Formula	Symmetry	System	Method	Remark	Result
Sn2Ge2Si3	Cm	neutral Sn vacancy (next to 3 Si and 1 Sn), 42-atom cell	r2SCAN+rVV10	-	calculated gap between the highest occupied and lowest unoccupied levels 0.000 eV
Ca6S5 (010)	C2/m, no. 12	6.0 Å slab	HISS	-	electron affinity 2.29 eV
Bi2Cs5Cu	R-3m, no. 166	Bi(Cu)[0], 32-atom cell, μi = μi(pure element)	hybrid DFT (HSE06)	doubtful: it includes the strain energy of another functional's geometry	formation energy 0.62 eV
GeV7 (100)	I4/mmm, no. 139	10.5 Å slab	r2SCAN+SOC	-	density of electronic states g(E) within roughly 0.2 eV on either side of the Fermi level 1.270 states/eV per atom
Cl6Na2PbSr	R3, no. 146	Na(Sr)[0], 40-atom cell, μi = μi(pure element)	hybrid DFT (HSE06)	doubtful: it includes the strain energy of another functional's geometry	formation energy 5.07 eV
Cr2O6Ti	P-31m, no. 162	-	MS2	doubtful: it includes the strain energy of another functional's geometry	ΔHf -2.42 eV atom⁻¹
O2Zn	Pa-3, no. 205	Sc(Zn), 1/16 substitution	MS-PBEl	-	net spin magnetisation per cell 1 μ_B; largest atomic spin magnetic moment 0.150 μ_B
MnO8Pt3	-	Vac(O)[0] (next to 1 Mn and 2 Pt) in a sheet, calculated in a cell of 36 atoms	HISS	not the ground state	electron affinity 7.01 eV
In5P2Sb3 (010)	Immm, no. 71	8.7 Å slab	hybrid DFT (HSE06)	-	calculated energy band gap 0.00 eV
O4PtTi	I4_1md, no. 109	-	DFT (r2SCAN)	-	conduction-band effective mass 0.96 mₑ
GaNNb2	P6_3/mmc, no. 194	-	optPBE-vdW	-	density of electronic states g(E) within roughly 0.2 eV on either side of the Fermi level 0.423 states/eV per atom
AcOBr	P4/nmm	(100) surface, 10.7 Å film	r2SCAN+D3(BJ)-ATM	-	calculated energy band gap 4.29 eV
Ti2TaAl9	P-1	Si substituting for Al (site 3 of 4), 1 in 18	DFT (r2SCAN)	-	substitution energy 0.04 eV
Al3As5Ga3P	R3, no. 146	-	PET-OMat-S (machine-learned potential)	-	ΔHf -0.42 eV atom⁻¹
AgCa2Pd3	R-3m, no. 166	-	DFT (r2SCAN)	-	unit-cell edge length a 5.527 angstrom; lattice parameter c 13.22 angstrom
Al5CdGa5O16	Cm, no. 8	Sn(Ga) (site 3 of 4), 1/5 substitution	BEEF-vdW	doubtful: it includes the strain energy of another functional's geometry	substitution energy 2.47 eV
Sr2TiRuO6	Fm-3m	V substituting for Ru, 1 in 4	DFT (r2SCAN)	-	unit-cell edge length a 7.807 angstrom; avg. dopant–NN distance (6 neighbors) 1.899 angstrom; relative change in volume per atom -0.921 %
Zr4N3	P-1	O substituting for N (site 1 of 2), 1 in 12	DFT (r2SCAN)	-	unit-cell edge length a 3.265 angstrom; lattice parameter b 5.609 angstrom; lattice parameter c 5.630 angstrom; avg. dopant–NN distance (6 neighbors) 2.337 angstrom; relative change in volume per atom -0.065 %
TiVMo2N4	P-6m2	(11-20) surface, 7.0 Å film	hybrid DFT (HSE06)	-	density of electronic states g(E) within roughly 0.2 eV on either side of the Fermi level 0.379 states/eV per atom
Ta3NbSn2O12	P1	-	DFT (PBEsol)	-	ΔHf -2.54 eV atom⁻¹
CdO4Zn3	Pm, no. 6	Vac(Zn)[0] (site 1 of 6), 32-atom cell, μi = μi(pure element)	SOGGA	doubtful: it includes the strain energy of another functional's geometry	formation energy 5.59 eV
Mn2FeGa	-	(110) film, about 8 Å thick	PBEsol+DMFT	-	long-time d-shell moment in the paramagnet (maximum over sites) 3.226 μ_B; largest unscreened (instantaneous) d-shell local moment 3.446 μ_B
Ca3Cu2	P4/mbm, no. 127	Y(Ca) (6-fold site), 1/18 substitution	DFT (r2SCAN)	-	substitution energy -0.15 eV
PPb6SnTe6	P1, no. 1	large pair separation	hybrid DFT (HSE06)	doubtful: it includes the strain energy of another functional's geometry	E_int of the pair (< 0 for attraction) -0.019 eV